DFT results

Ca2Ir3PdSn4 in P-4m2 by r2SCAN → resistivity times mean free path along worst axis 34.7 ×10⁻¹⁶ Ω m²